DFT results

Within PBE, the (100) surface of Al5P4As (I-4) (17.6 Å film) is found to have a CBM depth below vacuum of 4.56 eV.

A sheet of P (under +0.8% of biaxial strain in its plane) was studied in PBE, where its CBM depth below vacuum equals 4.11 eV.

Within PBE, the (11-20) surface plane of In2CS (P3m1, trigonal) (7.6 Å thick) is found to have a CBM depth below vacuum of 4.28 eV.

Within PBEsol, the (100) surface plane of RbCuTe (P4/nmm, tetragonal) (11.8 Å thick) is found to have a CBM depth below vacuum of 2.31 eV.

Within WC, the (010) surface plane of PbCd4S5 (C2/m, monoclinic) (7.8 Å thick) is found to have a CBM depth below vacuum of 4.10 eV.

The (001) surface of pyrite-type CdSe2 (Pa-3) (13.5 Å film) was studied in r²SCAN, where its CBM depth below vacuum equals 4.24 eV.

The (010) surface plane of monoclinic hafnium oxide (10.4 Å thick) was studied in PBE, where its CBM depth below vacuum equals 1.89 eV. When HfO2 (phase not stated) is measured, the electron affinity is 2.5 eV.

Within PBE+D3(BJ), a two-dimensional crystal of bismuth telluride (Bi2Te3) (R-3m, rhombohedral) (layer count 1) is found to have a CBM depth below vacuum of 4.34 eV. In experiments on Bi2Te3 (R-3m), the electron affinity is 5.2 eV.